substrate-free Hf0.5Zr0.5O2 film 4 cation layers thick, cut parallel to the (110) plane of the non-polar Pbcn crystal, Miller indices referred to a 5.0 × 5.7 × 5.2 Å cell, alternating Hf and Zr planes, 3 H2O adsorbed per 39 Å² cell on each surface / r2SCAN+rVV10 (remark: the same calculation in HSE06 missed its lab check; it may have no barrier to the lower form; some molecules are loosely bound and turn easily; sensitive to the arrangement of H; only metastable; the k-mesh can miss a band edge) / bulk-referenced ionization potential on the side with the higher vacuum level 7.44 eV / ionization energy (IE) from the bulk VBM to the lower of the two faces' vacuum levels 6.88 eV